DFT results

Crystal  Functional  Remark  Standard deviation among sites of the energy of the hydroxyl form with two neighbouring trapped electrons minus that of the hydride form in the -1 charge state [eV]
H interstitial in amorphous In-Hf-Zn-O (In:Hf:Zn = 3:1:2)  HSE06 hybrid DFT  a learned potential made the glass; not checked against measurements; some of its traps are shallow in r2SCAN, and may ionise in a larger cell  0.31
H interstitial in amorphous Al-Sn-Zn-O (Al:Sn:Zn = 1:2:4)  r2SCAN meta-GGA  a learned potential made the glass; not checked against measurements; some of its traps are shallow in r2SCAN, and may ionise in a larger cell  0.42